Calculated properties

amorphous In-Ga-Zn oxide (In:Ga:Zn = 2:3:1), O atom (bonded to 3 In at 2.09 to 2.16 Å), defect-free, quenched sample 1 by r2SCAN with semicore states (remark: such values missed their lab check; a learned potential made the glass) → quadrupole coupling C_Q of ¹⁷O 3.75 MHz
amorphous Ga-Zn oxide (Ga:Zn = 1:5), O atom (bonded to 1 Ga and 2 Zn; 3.12 Å from the defect) at an O vacancy holding two H (charge +2; as one H on metal and a hydroxyl; the missing O was bonded to 4 Zn; nearest metals Zn at 2.1 Å, Zn at 2.2 Å, Zn at 2.3 Å, Zn at 2.8 Å and Zn at 3.7 Å) by DFT (r2SCAN) (remark: such values missed their lab check; a learned potential made the glass) → quadrupole coupling C_Q of ¹⁷O 3.98 MHz, field-gradient asymmetry η 0.56
amorphous InGaO_x (In/Ga = 3/1), O atom (bonded to 2 In and 1 Ga; 2.52 Å from the defect) at interstitial H (charge -1; as H on metal; nearest metals In at 1.9 Å, In at 2.0 Å, Ga at 2.8 Å, Ga at 3.2 Å and In at 3.4 Å) by LAK on r2SCAN geometries (remark: such values missed their lab check; a learned potential made the glass; usually not the lowest form at this charge) → quadrupole coupling C_Q of ¹⁷O 4.70 MHz
In2O3 in the amorphous phase, O atom (bonded to 4 In; 3.09 Å from the defect) at interstitial H (charge +1; as a hydroxyl; nearest metals In at 2.6 Å, In at 2.6 Å, In at 2.6 Å, In at 3.1 Å and In at 3.5 Å) by HSE06 on r2SCAN geometries (remark: such values missed their lab check; a learned potential made the glass) → quadrupole coupling C_Q of ¹⁷O 3.37 MHz